{"compound": "cubic yttrium aluminum nitride (Y₃AlN)", "space_group": "Pm3̄m", "system": "biaxial ε∥ = +1.6%, (111) plane", "method": "DFT (PBEsol)", "computed band gap [eV]": 0.00}
{"compound": "orthorhombic Hg₄MgSTe₄", "space_group": "Imm2", "system": "uniaxially strained by -3% along [001]", "method": "hybrid DFT (HSE06)", "computed band gap [eV]": 0.37}
{"compound": "MnFe2Si", "space_group": "Fm-3m", "system": "-1.6% biaxial strain in the (110) plane", "method": "hybrid DFT (HSE06)", "computed band gap [eV]": 0.00}
{"compound": "CaPd3Au2", "space_group": "Cmmm", "method": "DFT (PBEsol)", "computed band gap [eV]": 0.00}
{"compound": "tetragonal Nb₄CN₂", "space_group": "I4̄m2", "method": "HSEsol", "computed band gap [eV]": 0.00}
{"compound": "orthorhombic lead magnesium tin telluride (PbMgSnTe₃)", "space_group": "Imm2", "method": "AM05", "remark": "doubtful: the gap is so narrow that the bands may be crossed or inverted", "computed band gap [eV]": 0.05}
{"compound": "trigonal InSrO₆I", "space_group": "P312", "system": "lattice fixed to that of RaInO₆I", "method": "GAM", "computed band gap [eV]": 1.80}
{"compound": "orthorhombic scandium gallium aluminum nitride (ScGa₂AlN₄)", "space_group": "Pmm2", "system": "uniaxially strained by +3% along [100]", "method": "TPSS", "computed band gap [eV]": 2.32}
{"compound": "orthorhombic Al₂B₃N₄P", "space_group": "Imm2", "method": "HISS", "computed band gap [eV]": 2.44}
{"compound": "monoclinic Cd₄SSeTe₂", "space_group": "Cm", "method": "DFT (r2SCAN)", "computed band gap [eV]": 0.56}
{"compound": "SrNiTeO6", "space_group": "P312", "method": "PBEsol+U", "computed band gap [eV]": 1.64}
{"compound": "monoclinic TeSe₂", "space_group": "C2/m", "system": "biaxial ε∥ = -3%, (100) plane", "method": "rev-vdW-DF2", "computed band gap [eV]": 0.48}